Q: What does PBEsol give for LaYRh2In4 (space group C2/m) (under 3 GPa pressure)?
A: The density of states within about 0.4 eV of the Fermi level is 0.502 states/eV per atom.

Q: What does PBEsol give for Pu3Sn (space group P4mm) ((100)-plane biaxial strain: +1%)?
A: The density of states within about 0.4 eV of the Fermi level is 3.320 states/eV per atom, the energy relative to the unstrained cell is 1.422 meV/atom and the mean in-plane stress, positive in tension is 0.907 GPa.

Q: What does HSE06 give for Co3Cu2AgSb6 (space group R-3)?
A: The density of states within about 0.4 eV of the Fermi level is 0.407 states/eV per atom.

Q: What does MS-PBEl give for MnIn12 (space group Im-3)?
A: The density of states within about 0.4 eV of the Fermi level is 0.481 states/eV per atom, the spin polarisation near the Fermi level is -16.37 % and the largest spin moment on one atom is 4.044 μB.

Q: What does LDA give for C4H9As7 (space group P21/m)?
A: The density of states within about 0.4 eV of the Fermi level is 0.109 states/eV per atom.

Q: What does vdW-DF2 give for VAu6Ni (space group P4/mmm)?
A: The density of states within about 0.4 eV of the Fermi level is 1.251 states/eV per atom and the largest spin moment on one atom is 2.578 μB.

Q: What does r2SCAN give for Sn3Si4C2Ge5 (space group R3m)?
A: The density of states within about 0.4 eV of the Fermi level is 0.146 states/eV per atom.

Q: What does HISS+SOC give for Ag4Cu5Al3 (space group P3m1)?
A: The density of states within about 0.4 eV of the Fermi level is 0.208 states/eV per atom.

Q: What does LDA give for V5S4Se6 (space group P3m1) (-3.6% uniaxial strain along [1-100])?
A: The density of states within about 0.4 eV of the Fermi level is 0.645 states/eV per atom.

Task: estimate the SOGGA result for lanthanum iron oxide (space group R-3c) (magnetic configuration: parallel).
Answer: density of states within about 0.4 eV of the Fermi level 0.537 states/eV per atom, spin polarisation near the Fermi level -62.66 % and largest spin moment on one atom 2.591 μB
In the lab, LaFeO3 (Pnma) shows an ordered moment of 4.6 μB (for Fe).

Task: estimate the OFR2 result for SnPbSi6C4Ge4 (space group Amm2).
Answer: density of states within about 0.4 eV of the Fermi level 0.243 states/eV per atom

Q: What does PBEsol+SOC give for AlB2-type yttrium diboride?
A: The density of states within about 0.4 eV of the Fermi level is 0.355 states/eV per atom.

Task: estimate the PBEsol result for Mg2GdAg (space group I4/mmm) (at 1.5 GPa).
Answer: density of states within about 0.4 eV of the Fermi level 1.062 states/eV per atom and largest spin moment on one atom 7.169 μB

Task: estimate the PBEsol result for Hf3Zr2TiAu6 (space group Cmm2).
Answer: density of states within about 0.4 eV of the Fermi level 0.526 states/eV per atom

Task: estimate the r2SCAN result for NbMoAs4 (space group P2/m) (+1.5% shear strain between [010] and [001]).
Answer: density of states within about 0.4 eV of the Fermi level 0.337 states/eV per atom, energy relative to the unstrained cell 1.456 meV/atom and shear stress 1.769 GPa

Task: estimate the r2SCAN result for Cu2SnSb (space group Pmc21) (cell parameters taken from Au2SnSb) (remark: doubtful).
Answer: density of states within about 0.4 eV of the Fermi level 0.439 states/eV per atom

Task: estimate the LDA result for VNiBi (space group P63/mmc) (remark: not the ground state).
Answer: density of states within about 0.4 eV of the Fermi level 1.082 states/eV per atom, spin polarisation near the Fermi level 16.45 % and largest spin moment on one atom 1.321 μB

Task: estimate the EV93 result for Y5NbZn6 (space group Immm).
Answer: density of states within about 0.4 eV of the Fermi level 0.805 states/eV per atom

Q: What does PBEsol give for MnIrPt6 (space group I4/mmm) ((001)-plane biaxial strain: -1.2%)?
A: The density of states within about 0.4 eV of the Fermi level is 1.045 states/eV per atom, the largest spin moment on one atom is 3.905 μB, the energy relative to the unstrained cell is 4.941 meV/atom and the mean in-plane stress, positive in tension is -4.542 GPa.

Q: What does HSE06 give for Cu3IrIn8 (space group Pm-3m) (remark: doubtful)?
A: The density of states within about 0.4 eV of the Fermi level is 0.352 states/eV per atom.

Q: What does r2SCAN give for V2Mn4GeSi (space group P4/mmm) (P4/mmm-type order, 67% pairs of dissimilar atoms) (remark: doubtful)?
A: The density of states within about 0.4 eV of the Fermi level is 0.546 states/eV per atom, the spin polarisation near the Fermi level is -78.10 %, the largest spin moment on one atom is 0.993 μB and the energy relative to the P4/mmm order with 100% unlike pairs is 71.92 meV/atom.

Task: estimate the r2SCAN+rVV10 result for Sn2WMoSe8 (space group P3m1).
Answer: density of states within about 0.4 eV of the Fermi level 0.234 states/eV per atom

Q: What does r2SCAN+SOC give for HfZr3SiC2 (space group Cmcm)?
A: The density of states within about 0.4 eV of the Fermi level is 0.431 states/eV per atom.

Q: What does PBEsol give for Zr2Ti2Ru3N7 (space group R3m)?
A: The density of states within about 0.4 eV of the Fermi level is 0.362 states/eV per atom.